DFT results

1. chalcopyrite ZnSnP2 (I-42d), -2% biaxial strain in the (001) plane: HSE onset of strong absorption (10 per μm) 2.675 eV, reflectance at 589 nm 29.34 %, refractive index at 589 nm 3.361, extinction coefficient at 589 nm 0.089, refractive index at 193 nm 1.964, extinction coefficient at 193 nm 2.808
2. NiGaSi2O6 (#146), R3 ordering, 46% unlike pairs: MACE-MPA-0 (machine-learned potential) (remark: doubtful: a label or description may not fit the structure that was computed) energy relative to the R3 order with 100% unlike pairs -153.5 meV/atom
3. NaAgF3 (Pm-3m): SevenNet-0 (machine-learned potential) volume 16.4 Å³/atom
4. FeSi-type ZrSb: HSE03 bulk modulus 114 GPa
5. nickel bismuth oxide (NiBi2O6) (#136), ferromagnetic: GGA-PBEsol net magnetic moment 0.11 μB/atom
6. lutetium scandium gallium oxide (LuScGa2O6) (#147): mBEEF mean electron effective mass 0.41 m_e
7. C4O6 (#14): r²SCAN+D3(BJ) (remark: doubtful) hole mass (harmonic mean over directions) 5.030 m_e
8. Tl2NbO3F (I4mm), -0.5% uniaxial strain along [100]: r²SCAN energy relative to the unstrained cell 0.232 meV/atom, uniaxial stress, positive in tension -0.757 GPa
9. aluminum selenide (Al2Se5) (#12), under 4.5 GPa: r²SCAN+rVV10 volume 21.9 Å³/atom
10. C34H20F4O2 (#2): rVV10 (remark: doubtful) hole mass (harmonic mean over directions) 1.912 m_e
11. hafnium nickel aluminum arsenide (Hf2Ni2AlAs) (#122), [001] axis strained uniaxially by +1%: MACE-MPA-0 (machine-learned potential) energy relative to the unstrained cell 0.846 meV/atom, uniaxial stress, positive in tension 1.595 GPa
12. Nb-Ir-Ga-Bi compound Nb2Ir2GaBi (#122): GGA-PBEsol (remark: doubtful) mean electron effective mass 0.24 m_e
13. CsMg3ZnPAs2 (#25): GGA-PBEsol lowest optical phonon at the zone centre (negative if imaginary) 31.83 cm⁻¹, onset of strong absorption (10 per μm) 2.232 eV, reflectance at 589 nm 33.46 %, refractive index at 589 nm 3.704, extinction coefficient at 589 nm 0.371, refractive index at 193 nm 0.988
14. CAtN (#160): r²SCAN+D3(BJ) (remark: doubtful) mean electron effective mass 0.89 m_e
15. Y2FeAu (P4/mmm), +1.5% biaxial strain in the (001) plane, other dimensions held: PBEsol+DMFT largest lasting moment of a d shell in the paramagnet 1.117 μB, largest instantaneous moment of a d shell 2.014 μB, mass enhancement of the quasiparticles 1.942
16. Au-Cu-Sn compound AuCu3Sn4 (#12), ε_biax = -2.4% in the (100) plane, all other strains zero: PET-MAD-S 1.6 (machine-learned potential) energy relative to the unstrained cell 14.39 meV/atom, mean in-plane stress, positive in tension -5.085 GPa